DFT results

According to PET-MAD-S 1.6 (machine-learned potential), La8Si7Ge in Cm has a ΔHf of -0.82 eV/atom.

According to HSE, Pb substituting for Ni in 2H-BaNiO3 in P63/mmc (1 in 6) has a calculated largest Eg near the Fermi energy of 3.365 eV and a calculated highest occupied to lowest unoccupied eigenvalue gap of 3.365 eV.

According to GGA-PBEsol, Cd2ZnS2Te in Imm2 has an arithmetic mean of the Voigt and Reuss shear moduli of 19.43 GPa, a VRH Young's modulus of 52.36 GPa, a polycrystalline Poisson's ratio ν (Hill average) of 0.347, an aggregate compressional wave velocity VP of 3.996 km/s and a transverse wave speed cT in a polycrystalline solid of 1.933 km/s.

At the r2SCAN+SOC level, the (11-20) facet of Zr4ZnGaC2 in P-6m2 (4.9 Å thick film) shows a DOS within ~0.2 eV of EF of 0.837 states/eV per atom.

According to r²SCAN, FeCoPt4Ni4 in P4mm has a total magnetic moment per atom of 0.98 μ_B/atom.

At the GGA-PBEsol level, the (101) facet of rubidium calcium chloride in P4/mbm (8.7 Å thick film) shows an E_vac − E_VBM of 7.07 eV.

According to HSE06+D3(BJ), a phosphorus atom occupying a selenium lattice site (P_Se) (site 2 of 2) in Zr3S3Se2Te in P3m1 (12.5% P doping) has a DOS within ~0.4 eV of EF of 0.087 states/eV per atom.

According to LDA, the (11-20) facet of VB3 in R-3m (7.3 Å thick film) has a work function of 5.02 eV.